Calculated properties

In experiments on unstrained Au (fc cubic, Fm-3m), the density is 19.3 g/cm³ (293 K). gold (space group Fm-3m, no. 225) (+3% biaxial strain parallel to (001)) was studied in PBE, where its ρ_calc equals 18.11 g/cm³, its nearest-neighbor distance averaged over all atoms equals 2.909 Å, its shortest Au–neighbor distance in the first coordination shell equals 2.909 Å, its distance from Au to its farthest first-shell neighbor equals 3.027 Å and its strain perpendicular to the (001) plane equals -5.146 %.
Within rev-vdW-DF2, SnMgS2 (space group P4mm, no. 99) (under 4 GPa) (remark: doubtful) is found to have a density of electronic states g(E) within roughly 0.4 eV on either side of the Fermi level of 0.093 states/eV per atom.
SnGe7O8 (space group Cm, no. 8) was studied in LDA (remark: doubtful: it includes the strain energy of another functional's geometry), where its ΔH_f equals -1.3 eV atom⁻¹.
hexagonal BaVSe3 (space group P63/mmc) (spins ferromagnetic) was studied in PBE, where its net magnetization equals 0.2 μB per atom.
Within HSE06, HfTiCl8 (space group P2, no. 3) is found to have a calculated smallest valence-to-conduction band gap at the same k-point of 3.748 eV.
Hf5CoSn3 (space group P63/mcm, no. 193) was studied in PBE, where its volume per atom equals 21 Å3/atom.
CdMg4S3Se2 (space group R3m, no. 160) was studied in optB88-vdW, where its volume per atom equals 25 Å3/atom.
When LiBiO3 (Pccn) is measured, the band gap is 1.63 eV. Within PBE0@PBE, lithium bismuthate (space group R3c, no. 161) is found to have a calculated electronic band gap of 2.4 eV.